We ran OFR2 on WSi in P4/nmm (+2% uniaxial strain along [100]) and found that its electronic DOS in a window of about ±0.2 eV centered on the Fermi energy is 0.265 states/eV per atom, its mean magnitude of the group velocity on the Fermi surface is 4.475 10⁵ m/s, its E(ε) − E(0) is 4.572 meV per atom and its applied uniaxial stress (σ > 0 for tension) is 5.289 GPa. We ran hybrid DFT (HSE06) on Cu2HgO3 in R-3m and found that its electronic DOS in a window of about ±0.2 eV centered on the Fermi energy is 0.513 states/eV per atom.